Within PBEsol ΔSCF on r2SCAN+rVV10 geometries, an F atom (bonded to Al and Ru of the surface) of reacted XeF2 (split into Xe (on Ru), F (on Al) and F (on Al and Ru)) on bare (110) face of RuAl (coverage 1.00 per nm²) (remark: not checked against measurements; other products may be lower) is found to have a core-level F 1s binding-energy shift (relative to F bonded to Xe in gaseous XeF2, after adding the adsorbate-free surface's work function) of -2.52 eV.

The vacancy-F pair (V_C–F_C) in 4H-SiC (4H polytype, charge +1, on the C site with 4 Si at 1.89 Å and the C site with 4 Si at 1.88 to 1.90 Å, atom: F with 1 Si at 1.64 Å, part of the defect) was studied in r2SCAN ΔSCF (remark: such values missed their lab check, which had only other elements), where its core-level F 1s binding-energy shift (relative to F on C's site at charge +1) equals -0.85 eV, its initial-state part of the F 1s shift (relative to F on C's site at charge +1) equals -0.87 eV and its final-state (screening) part of the F 1s shift (relative to F on C's site at charge +1) equals 0.02 eV.

Within HSE06 ΔSCF on r2SCAN+rVV10 geometries, an F atom (bonded to Si of the surface) of reacted atomic F (bonded to the surface, from which CH3 came loose) on CH3-terminated amorphous SiO2 (4.1 Si-CH3 nm⁻²) (coverage 0.69 per nm²) (remark: not checked against measurements; one small patch, and a learned potential made the glass; other products may be lower) is found to have a core-level F 1s binding-energy shift (relative to F bonded to H in gaseous HF) of -2.47 eV.

Within HSE06 ΔSCF on r2SCAN+rVV10 geometries, an F atom (no bond to the surface; accepting 4 H bonds from N) of reacted XeF2 (split into Xe (with no bond to the surface), F (with no bond to the surface) and F (on Si)) on (0001) surface of β-Si3N4 with NH2 and NH coverages of 6.0 and 6.0 nm⁻² (coverage 0.67 per nm²) (remark: not checked against measurements; other products may be lower) is found to have a core-level F 1s binding-energy shift (relative to F bonded to Xe in gaseous XeF2) of -6.02 eV.